DFT results

optB86b-vdW predicts that a 3-layer stack of GaSe in AbbA BccB CbbC stacking (stacking listed bottom to top, anions in uppercase) (remark: not checked against measurements) has an average electrostatic potential at the atoms of layer 2 relative to those of layer 1 (layers numbered from the bottom) of -14.8 mV and an average electrostatic potential at the atoms of layer 3 relative to those of layer 2 (layers numbered from the bottom) of -9.7 mV.